Calculated properties

Crystal; Space group; System; Theory; Result
S1 Se1 Te2 W2; P3m1; external pressure of 2 GPa; HSE06@PBE; calculated band gap 0.96 eV
Re1 S3 Se1 W1; P3m1; -; PBE+D3(BJ); "density of states within about 0.2 eV of the Fermi level 0.463 states/eV per atom; spin polarisation near the Fermi level 18.97 %; largest spin moment on one atom 0.473 μB"